Compound	Theory	Volume per atom [Å^3/atom]
T2 phase W5B2Si	SevenNet-l3i5 (machine-learned potential)	12.9